DFT results

reaction Ru(C6H6)(chd)* → Ru(cyclo[CCHCHCHCHCH])(chd)* + H* on Al-terminated RuAl(100) precovered with 6.2 CH3 per nm², 1.61 nm² cell, chd: 1,3-cyclohexadiene
functional: r²SCAN+rVV10//rev-vdW-DF2
remark: the same calculation in rev-vdW-DF2 missed its lab check on clean surfaces' barriers; the barrier may be too high, as the path starts above the reactants' lowest state
E<sub>TS</sub> − E<sub>IS</sub>, with the adsorbed reactant as initial state: 2.23 eV
transition-state energy referenced to the vapour-phase reactant: 1.34 eV

dissociation of adsorbed HCOOH into adsorbed CHOH and O on PF<sub>3</sub>-precovered Rh(111) (3.0 PF<sub>3</sub> per nm²), supercell area of 1.01 nm²
functional: r²SCAN+rVV10//rev-vdW-DF2
remark: the same calculation in rev-vdW-DF2 missed its lab check on clean surfaces' barriers; the barrier may be too high, as the path starts above the reactants' lowest state; the slab's lower magnetic state isn't used
E<sub>TS</sub> − E<sub>IS</sub>, with the adsorbed reactant as initial state: 1.04 eV

the reaction O2* → 2 O* on Ir(111) precovered with 2.5 Me-amd per nm², 1.61 nm² cell, Me-amd: N,N'-dimethylacetamidinate
functional: r²SCAN+rVV10//rev-vdW-DF2
remark: the same calculation in rev-vdW-DF2 missed its lab check on clean surfaces' barriers; an adsorbed state may be short-lived
E<sub>TS</sub> − E<sub>IS</sub>, with the adsorbed reactant as initial state: 0.12 eV

reaction N2H4* → 2 NH2* on Ru(0001) precovered with 1.3 chd per nm², 1.59 nm² cell, chd: 1,3-cyclohexadiene
functional: RPBE//rev-vdW-DF2
remark: the search may have missed a lower arrangement of the layer
E<sub>TS</sub> − E<sub>IS</sub>, with the adsorbed reactant as initial state: 0.37 eV
E<sub>TS</sub> − E(separately adsorbed products): 2.03 eV

the reaction chd* → cyclo[CH2CHCHCHCHCH]* + H* on Mo(110) precovered with 5.3 Br per nm², 1.12 nm² cell, chd: 1,3-cyclohexadiene
functional: optB88-vdW//rev-vdW-DF2
remark: the same calculation in rev-vdW-DF2 missed its lab check on clean surfaces' barriers; the layer rearranges into a higher form than its reference, and a lower one may exist
E<sub>TS</sub> − E<sub>IS</sub>, with the adsorbed reactant as initial state: 0.29 eV
transition-state energy relative to that on the clean surface, both referenced to the gas phase: 1.21 eV

formation of Ni(PF<sub>3</sub>)<sub>3</sub>* and PF<sub>3</sub>* from Ni(PF<sub>3</sub>)<sub>4</sub>* on the Al/Ni-terminated (110) facet of NiAl already carrying 21.9 Ni adatoms per nm², supercell area of 1.64 nm²
functional: r²SCAN+rVV10//rev-vdW-DF2
remark: the same calculation in rev-vdW-DF2 missed its lab check on clean surfaces' barriers; may include the slab's own magnetism; the program warned about an electronic state; only an estimate, as no saddle converged; further bonds break past the saddle
E<sub>TS</sub> − E<sub>IS</sub>, with the adsorbed reactant as initial state: 0.24 eV
transition-state energy referenced to the vapour-phase reactant: -0.49 eV
transition-state energy relative to that on the clean surface, both referenced to the gas phase: -1.49 eV

Si<sub>2</sub>Cl<sub>6</sub>(ads) → SiCl<sub>2</sub>SiCl<sub>3</sub>(ads) + Cl(ads) on CoSi<sub>2</sub>(111) (Si termination, Si precoverage 16.1 nm⁻²), supercell area of 1.12 nm²
functional: rev-vdW-DF2
remark: this method missed its lab check on clean surfaces' barriers
E<sub>TS</sub> − E<sub>IS</sub>, with the adsorbed reactant as initial state: 0.73 eV
transition-state energy referenced to the vapour-phase reactant: 0.26 eV
transition-state energy relative to that on the clean surface, both referenced to the gas phase: -0.10 eV